Computed values

Q: What does CCSD(T)//ωB97X-D3(BJ) give for the gas-phase formation of GeH3NHC(CH3)3 and H2 from GeH4 and (CH3)3CNH2 by protonolysis (remark: the same calculation in ωB97M-V missed its lab check on activation energies; its basis overbinds saddles with such heavy atoms, so the barrier is probably too low)?
A: The ΔH‡(298 K) relative to separated reactants on the singlet surface is 197.8 kJ mol⁻¹.

Q: What does PW6B95-D3(BJ)//ωB97X-D3(BJ) give for the gas-phase addition RuO4 + HF → RuO3(OH)F (remark: not checked against measurements)?
A: The ΔH‡(298 K) relative to separated reactants on the singlet surface is 103.5 kJ mol⁻¹.

Q: What does r2SCAN-D4//ωB97X-D3(BJ) give for the gas-phase ligand-exchange reaction PtH(CH3)(CO)2 + BH3 → PtH2(CO)2 + BH2CH3 (remark: not checked against measurements)?
A: The ΔH‡(298 K) relative to separated reactants on the singlet surface is -8.6 kJ mol⁻¹.

Task: estimate the PW6B95-D3(BJ)//ωB97X-D3(BJ) result for the gas-phase reaction MoCp2 + Si(OH)(OSiH3)3 → MoH(OSi(OSiH3)3)Cp2 (second reactant: a molecular model of a lone silanol; surface modeled: silica) (remark: not checked against measurements).
Answer: ΔH‡(298 K) relative to separated reactants on the singlet surface 3.1 kJ mol⁻¹